Simulation summary

TASK gives ordered In0.25Ga0.75P0.5As0.5 (space group #38) a calculated lowest direct bandgap of 1.548 eV. mBEEF gives ZrSiO4 (space group #216) a calculated lowest direct bandgap of 5.162 eV. TM gives Ca2CdH6 (calcium cadmium hydride) (space group #225) a calculated lowest direct bandgap of 0.722 eV. HSE predicts that Mg3HgTe4 (space group P-43m) has a calculated lowest direct bandgap of 1.954 eV. GGA-PBEsol gives ScGaN2 (space group R-3m) (-1% uniaxial strain along [0001]) a calculated lowest direct bandgap of 2.856 eV. v2-sregTM gives SrSc2O4 (space group Fd-3m) (on the lattice of CaSc2O4) a calculated lowest direct bandgap of 4.230 eV. SCAN gives RbKTe (rubidium potassium telluride) (space group #129) a calculated lowest direct bandgap of 2.282 eV. r²SCAN predicts that beta-BeO (+1% isotropic strain within the (110) plane) has a calculated lowest direct bandgap of 7.920 eV. Measurements on unstrained BeO (P63mc) find a band gap of 10.6 eV.